First-principles data

WC run on CuPt₃ (Pmmm) finished: near-Fermi-level density of states (DOS, window half-width ≈ 0.2 eV) = 1.388 states/eV per atom
PBEsol run on MAX-phase GaTa₂C, (101̄0) facet, t_film = 10.7 Å finished: near-Fermi-level density of states (DOS, window half-width ≈ 0.2 eV) = 0.488 states/eV per atom